[r²SCAN] Mo₃Tc₂Si₃ [I4/m]: volume per atom = 13.8 Å^3/atom
[r²SCAN+U] AlTiTaO6 [P42nm]: net magnetic moment μ = 0.00 μB per atom
[r²SCAN+U] perovskite FeTiO₃ [Pnma]: crystallographic density Dx = 4.97 g/cm³, energy above the convex hull of competing phases = 63 meV/atom; vs experiment: FeTiO3 (ilmenite, R-3): density = 4.7 g/cm³ (from specific gravity)
[r²SCAN] Ti4AlSiN2 [Amm2] (remark: the magnetic order is undecided): net magnetic moment μ = 0.00 μB per atom
[HSE] KInS₂ [R3̄m]: theoretical Eg (direct) = 3.20 eV, theoretical energy gap including spin-orbit interaction = 3.01 eV
[r²SCAN] Pb₂Cu₃PdO₇ [P2/m]: crystallographic density Dx = 8.25 g/cm³, energy above the convex hull of competing phases = 70 meV/atom, cohesive energy per atom = 3.99 eV per atom
[phonons alone in r²SCAN, at 300 K] Y₆ZrN₇ [R3̄]: mean free path of conduction electrons at 300 K with the r2SCAN meta-GGA = 14.7 nm
[r²SCAN] Rb₂BaPb₂UO₉ (101̄1) [P3̄m1]: specific surface energy = 0.95 J m-2
[r²SCAN] Be₂SnSiP₄ (001) [I4̄]: specific surface energy = 1.22 J m-2
[HSE06 with spin-orbit coupling] Ruddlesden-Popper Sr₃Hf₂O₇ [Cmc2₁]: Rashba parameter at the conduction band minimum (HSE06) = 0.36 eV Å, HSE06 single-axis weight of the spin polarisation at the bottom of the conduction band = 100 %, overall proportion of CBM spin polarization along one axis from HSE06 = 99 %, valence-band-edge valley splitting calculated with HSE06 = 0.000 meV, HSE06 lowest direct band gap minus fundamental band gap, both including spin–orbit coupling = 0.00 eV
[r²SCAN] Pd₄S [P4̄2₁c]: formation energy = -0.22 eV per atom; vs experiment: formation enthalpy = -0.139 eV/atom (298 K)
[DD-r²SCANH] monoclinic LiVO₃: lowest direct band-to-band transition energy minus band gap in DD-r2SCANH = 0.11 eV